Within PBEsol ΔSCF on r2SCAN+rVV10 geometries, a surface Ti atom (bonded to H and 5 N; level with the adsorbate-free surface's top heavy atom) beside the adsorbed product of the step NH3 → NH2* + H* (NH3 dissociates at a bond to H) on clean TiN(100) (adsorption density 0.86 nm⁻²) (remark: its lab check passed, but had no case like this; the program warned about the relaxation's electronic state; its calibration, in a metal, may not carry over; the product may have lower forms) is found to have an EB(Ti 2p3/2) (EF = 0, calibrated to one experimental line) of 454.86 eV.
A surface Ti atom (bonded to 5 O, and to N of the adsorbate; 0.4 Å below the adsorbate-free surface's top heavy atom) beside the adsorbed product of the step SiH3* → SiH2* + H* (earlier: SiH3(NiPr2) dissociates at its bond to NiPr2) on pristine anatase TiO₂(101) (adsorption density 0.86 nm⁻²) was studied in r2SCAN ΔSCF on r2SCAN+rVV10 geometries (remark: its lab check passed, but had no case like this; its calibration, in a metal, may not carry over; the product may have lower forms; less sure for a transition metal in a compound), where its Ti 2p3/2 binding energy (referenced to the vacuum level of the adsorbate-free surface, calibrated to one measured line) equals 462.73 eV.
A Ti atom (in Cl3Ti; bonded to 3 Cl, and to 2 N of the surface) of the adsorbed product of the step N-H* + TiCl4 → N-TiCl3* + HCl on AlN(101̄0) with one NH₂ on each surface Al atom and one H on each surface N atom (adsorption density 1.08 nm⁻²) was studied in PBEsol ΔSCF on r2SCAN+rVV10 geometries (remark: its lab check passed, but had no case like this; its calibration, in a metal, may not carry over; the product may have lower forms; less sure for a transition metal in a compound), where its Ti 2p3/2 binding energy (referenced to the vacuum level of the adsorbate-free surface, calibrated to one measured line) equals 459.47 eV.
Within r2SCAN ΔSCF, a Ti atom (bonded to 1 C at 2.15 Å, 2 O at 2.22 to 2.28 Å and 2 Al at 2.93 to 3.14 Å; bonded to the added O; in the electrode's outer plane) at interstitial O (1.2 Å outside the electrode's outer plane) in a stack of amorphous HfO₂ layer between (001)-oriented Ti₃AlC electrodes (remark: atoms' shifts narrowly missed their lab check; one small model of the interface; includes a wider rearrangement of the stack; the stack's own moments are left out) is found to have a Ti 2p3/2 core-electron binding energy (CEBE) from the Fermi level, with one-line calibration to experiment of 454.57 eV and a Ti 2p core-level shift (CLS) referenced to the mean binding energy within the electrode in the absence of the defect of 0.35 eV.
Within r2SCAN ΔSCF on r2SCAN+rVV10 geometries, a surface Ti atom (bonded to 8 Si, and to Se of the adsorbate; level with the adsorbate-free surface's top heavy atom) beside intact adsorbed H2Se on clean C54-TiSi₂(001) slab (adsorption density 0.64 nm⁻²) (remark: its lab check passed, but had no case like this; the thin slab distorts; the surface is metastable, as it has a lower form; its calibration, in a metal, may not carry over; at best metastable, as a reacted form is lower) is found to have an EB(Ti 2p3/2) (EF = 0, calibrated to one experimental line) of 453.83 eV.